At the r2SCAN+U level, Cs3Mn4F16 (space group P-1) shows a formation energy from the elements of -2.9 eV per atom.
According to r2SCAN+rVV10, KYBe4N4 (space group I4/mcm) has a formation energy from the elements of -1.3 eV per atom.
According to r2SCAN, ScTi4C4N (space group I4/mmm) has a formation energy from the elements of -1.2 eV per atom.
At the r2SCAN level, Tl7V2O10 (space group P3) shows a formation energy from the elements of -1.4 eV per atom.